First-principles data

Formula & System & Method & Remark & Core-level Si 2p3/2 binding energy (from the vacuum level of the adsorbate-free surface, calibrated to one measured line) [eV] & Core-level Si 2p3/2 binding-energy shift (relative to the substrate's own line) [eV] \\
\hline
Si(111), with one H on each top Si atom & surface Si atom (bonded to H and 2 Si, and to Br of the adsorbate; 0.6 Å above the adsorbate-free surface's top heavy atom) beside reacted Br2 (split into 2 × Br (on Si)), coverage 0.87 per nm² & HSE06 ΔSCF on r2SCAN+rVV10 geometries & its lab check passed, but had no case like this; other products may be lower & 104.98 & 0.92 \\
clean (0001) surface of β-Si$_{3}$N$_{4}$ & surface Si atom (bonded to 3 N, and to N of the adsorbate; 0.2 Å below the adsorbate-free surface's top heavy atom; Si-N 1.72 to 1.77 Å, Si-adsorbate N 1.84 Å) beside intact adsorbed Sn(NMe2)4, adsorbed at a surface density of 0.67 × 10¹⁴ per cm² & HSE06 ΔSCF on r2SCAN+rVV10 geometries & its lab check passed, but had no case like this; the surface is metastable, as it has a lower form & 107.59 & 0.78 \\